At the DFT (r2SCAN) level, RhTe in P63/mmc shows a shear modulus of 38.1 GPa, a Young's modulus of 104 GPa, a Poisson's ratio (μ) of 0.37, a mass density of 9.58 g/cm³, an inverse volume compressibility of 135 GPa and a universal anisotropy index A^U of 0.13.